Calculated properties

DFT-PBEsol gives the band of the umbrella of SiH3 bonded to Si (one mode per cell) at the reacting site after the step SiH3Cl(g) → SiH3* + Cl* (at the two atoms of one dimer (bare Si and bare Si)) on Si(001)-(2×1) slab with the remaining surface sites passivated by hydrogen (2.4 nm² surface cell) (remark: not checked against measurements; the product may have lower forms; rough, from few k-points) an IR intensity per cell summed over both in-plane directions of 110 km/mol. ωB97M-V//ωB97X-D3(BJ) predicts that the gas-phase ligand exchange TaH3Cp2 + AlCl3 → TaH3CpCl + AlCpCl2 (remark: not checked against measurements) has a TS enthalpy at 298 K relative to separated reactants (singlet pathway, step 2 of 2) of 77.1 kJ mol⁻¹. DFT-r2SCAN gives the Ta_W-V_S complex in 2H-WS2 (2H polytype, at the measured lattice, charge -1, atom: W with 5 S at 2.38 to 2.40 Å and 1 Ta at 3.04 Å, 2.4 Å from the defect) a QTAIM atomic charge of W in the ground state of 1.06 e and a change in W Bader charge relative to the perfect crystal of -0.30 e. harmonic transition-state theory on rev-vdW-DF2 gives the reaction Si2H6* → SiH3SiH2* + H* on Si-terminated Mo3Si(110) precovered with 3.7 N(CH3)2 per nm² (1.35 nm² cell) (remark: this method missed its lab check on clean surfaces' barriers; the layer rearranges into a higher form than its reference, and a lower one may exist; an adsorbate has partly split; the saddle has no imaginary mode on a rigid slab; the search may have missed a lower arrangement of the layer) a log10 of the reverse reaction rate per site in s⁻¹ at unit coverages and 300 °C of 8.9. r2SCAN on r2SCAN+rVV10 geometries gives the reaction Si-C + CH3OH → Si-OCH3 + H-C of one molecule with one Si-C bond in amorphous SiOCN with 11% H (modelled as Si40O40N18C10H14) (at one 1.91 Å bond picked for a low transition state, with the attacked Si bonded to 1 O and 3 C, and the leaving C to 4 Si at angles of 106°, 107° and 122° to the bond) (remark: not checked against measurements; the glass is a bond-switching model) a pre-reaction complex (PRC) formation energy from the free gas molecule and the empty glass host of -0.26 eV. DFT-PBEsol gives the band of the antisymmetric N-H stretch of weakly hydrogen-bonded NH2 bonded to Hf and Si (2 modes per cell) at the reacting site after the step N-HfCl3* + N2H4 → N-HfCl2(NHNH2)* + HCl (earlier: HfCl4 binds at N-H and loses Cl as HCl) on β-phase Si3N4 (0001) surface with areal densities of 6.0 NH2/nm² and 6.0 NH/nm² (1.5 nm² surface cell) (remark: such values missed their lab check in r2SCAN+rVV10; the product may have lower forms) an intensity-weighted average harmonic wavenumber of 3437 cm⁻¹. LAK on r2SCAN geometries predicts that an O atom (bonded to 2 Ga and 1 Zn; 3.28 Å from the defect) (the higher in coupling of 2 such) at an O vacancy (charge +2; the missing O was bonded to 3 Ga and 1 Zn; nearest metals Ga at 1.9 Å, Ga at 2.3 Å, Zn at 2.5 Å, Ga at 2.8 Å and Ga at 3.0 Å) in amorphous Ga-Zn oxide (Ga:Zn = 5:1) (remark: such values missed their lab check; a learned potential made the glass; includes a lasting rearrangement of the glass) has an oxygen-17 quadrupolar coupling C_Q of 4.93 MHz. DFT-PBEsol gives the band of the up-and-down vibration of H bonded to three Ir (one mode per cell) at the reacting site before the step F* + H* → HF (earlier: HF dissociates at a bond to H) on bare Ir(111) (1.0 nm² cell) (remark: not checked against measurements) an integrated IR absorption intensity per cell, polarised along the surface normal of 0.3 km/mol. binary-encounter-Bethe (BEB) theory on G0W0 levels//ωB97X-D3(BJ) gives gaseous Cu(NH3) (name: amminecopper) (remark: not checked against measurements) a total electron-impact ionization cross section at the peak of 8.78 Å² and an electron energy at which the ionization cross section peaks of 80 eV. r2SCAN+rVV10 predicts that perovskite CaTiO3 with 2 Nd for Ca and 2 Al for Ti in 8 formula units (one quasi-random cell, stress-free, space group Pm, pseudocubic axes a ≤ b ≤ c) (remark: not checked against measurements; the perovskite cell's tilts and polarity may come from its cation order; the cell is polar, so this may be a frozen ferroelectric's response; includes local shifts around the defects) has a P_ion (formal charges) of 3.0 μC/cm2. LAK on r2SCAN geometries gives an In atom (with a share of the trapped electrons; neighbours O at 2.09, 2.11 and 2.25 Å; nearest metal In at 2.89 Å; 1.64 Å from the defect) at an O vacancy (charge 0; the missing O was bonded to 3 In; nearest metals In at 1.6 Å, In at 1.9 Å, In at 2.3 Å, In at 3.3 Å and In at 3.5 Å) in amorphous indium-gallium oxide (2:1 In:Ga) (remark: such values missed their lab check, which had only other elements; a learned potential made the glass; the sign means little, as η is near 1) a QCC C_Q for In-115 of -192 MHz and an EFG asymmetry parameter η of 0.84. BEEF-vdW on rev-vdW-DF2 geometries predicts that an ordered monolayer of the sulfonic acid C4H10O3S (R-SO3H → RSO3* + H*, R = butyl, H* on a surface anion) on clean anatase TiO2(101) surface (1-molecule cell, 2.58 molecules/nm²) (remark: this kind of calculation missed its lab check; such changes were mostly too negative) has a vacuum level shift ΔE_vac on coating, excluding band bending of -1.03 eV. G0W0@ωB97X-D3(BJ)//ωB97X-D3(BJ) gives gaseous Pd(hfac) (name: (hexafluoroacetylacetonato)palladium) (remark: not checked against measurements) an E_B of occupied level 31 (numbered from the HOMO, degenerate levels grouped) of 25.5 eV, an E_B of occupied level 32 (numbered from the HOMO, degenerate levels grouped) of 32.6 eV, an E_B of occupied level 33 (numbered from the HOMO, degenerate levels grouped) of 38.2 eV and an E_B of occupied level 34 (numbered from the HOMO, degenerate levels grouped) of 41.0 eV. RPBE ΔSCF on r2SCAN+rVV10 geometries gives a surface Co atom (bonded to 9 Co, and to O of the adsorbate; 0.1 Å above the adsorbate-free surface's top heavy atom; one of 3 alike) beside the adsorbed product of the step MoO2Cl2 → MoO2Cl* + Cl* on bare Co(0001) (coverage 1.19 per nm²) (remark: its lab check passed, but had no case like this; the product may have lower forms; about the mean of a spin-split line) a ΔE_B(Co 2p3/2) relative to the substrate line of -0.18 eV. harmonic transition-state theory on r2SCAN+rVV10//rev-vdW-DF2 predicts that the reaction cyclo[CH2CH2CH2CHCHCH]* → chd* + H* on Pt(111) (chd: 1,3-cyclohexadiene) (remark: the same calculation in rev-vdW-DF2 missed its lab check on barriers) has a log10 k_fwd (s⁻¹) at 200 °C of 6.4, a log10 k_fwd (s⁻¹) at 300 °C of 7.7, a log10 k_fwd (s⁻¹) at 400 °C of 8.5 and a log10 of the reverse reaction rate per site in s⁻¹ at unit coverages and 300 °C of 3.8. DFT-r2SCAN gives In in bcc Mo (lattice diffusion) (remark: this method missed its lab check) an overall diffusion activation energy (migration plus any defect formation) of 4.10 eV. DFT-r2SCAN gives a free-standing 2.97 nm thick (110) film of cubic OsAl [Pm-3m] (14-atomic-layer-thick film) (remark: not checked against measurements) a formation energy per atom relative to the parent bulk crystal at 0 K of 0.150 eV atom⁻¹ and an excess energy normalized by the nominal surface area at 0 K of 2.64 J/m². ωB97M-V/SMD//B3LYP-D4 with no outer waters predicts that [Zr(H3SiO4)2(OH)3(H2O)]− in water (distorted octahedral, singlet, ligand bound by 2 O, protonated at O ×6; ligand, in any protonation state: silicate) has a lowest Wiberg bond index from zirconium to the ligand's O of 0.51, a max. Wiberg bond order Zr···O (ligand) of 0.62, a lowest Zr–OH Wiberg bond index of 0.64, a Zr–OH Wiberg bond order (highest value) of 0.85 and a Wiberg bond index for Zr–O(aqua) of 0.26. optB88-vdW//rev-vdW-DF2 gives CHCHC adsorbed on Si-terminated Mo5Si3(110) (remark: the same calculation in rev-vdW-DF2 missed its lab check) an E_form using CH4 gas and H2 gas as references of 3.65 eV. transition-state theory on r2SCAN+rVV10 predicts that an individual O atom on an uncovered ZrN(100) substrate (remark: this method missed its lab check on barriers; the program warned about an electronic state) has a hopping rate per path in the easiest direction at 25 °C of 1.2e+07 s⁻¹, a hopping rate per path in the easiest direction at 100 °C of 1.4e+08 s⁻¹, a hopping rate per path in the easiest direction at 250 °C of 2.4e+09 s⁻¹ and a hopping rate per path in the easiest direction at 400 °C of 1.2e+10 s⁻¹. r2SCAN ΔSCF on HSE06 geometries gives a Ga atom (bonded to 3 O at 1.82 to 1.96 Å and 1 N at 1.91 Å; bonded to the added N; 4.1 Å into the amorphous InGaZnO4 from the interface) at an O vacancy with added N (charge +1; 2.2 Å into the amorphous InGaZnO4 from the interface) in a stack of amorphous SiO2 on amorphous InGaZnO4 (model 2) (remark: atoms' shifts narrowly missed their lab check; one small model of the interface; includes a wider rearrangement of the stack; atoms move off their sites) a defect-induced shift in the Ga 2p binding energy of the same atom of 0.39 eV. HISS gives an O vacancy near the interfaces of ZrO2 over SiO2 on Si(001) (a-SiO2, 2.3 Å from interface 3, the 2nd SiO2/ZrO2 interface, site with 2 Si neighbours) (remark: one site in one model; includes a wider rearrangement of the stack; not converged with the cell's size; the same calculation in HSE06 missed its lab check) a +2/0 CTL with respect to the VBM of Si of 0.23 eV. DFT-r2SCAN predicts that Sn migration by the vacancy mechanism in Ru2Al3 [I4/mmm] (starting from Sn on Ru's site and a vacancy of Ru, whose lowest pair has Sn moved to Al's site, rich limits set by the pure elements or spontaneous vacancies, ignoring other compounds) (remark: this method missed its lab check; an upper bound; diffusion in real samples may be far faster) has a Ru-rich activation energy for diffusion via equilibrium vacancies of 5.69 eV and an Al-rich activation energy for diffusion via equilibrium vacancies of 3.78 eV. HSE06 ΔSCF on r2SCAN+rVV10 geometries predicts that a B atom (in BF2; bonded to 2 F, and to N of the surface) of reacted BF3 (split into BF2 (on Al and N) and F (on Al)) on AlN(10-10) (clean surface) (adsorbed at a surface density of 1.08 × 10¹⁴ per cm²) (remark: its lab check passed, but had no case like this; other products may be lower; less sure, as electrons probably drifted into a level that the hole pulls down) has a BE(B 1s) relative to E_vac of the surface prior to adsorption (single-line experimental calibration) of 199.13 eV.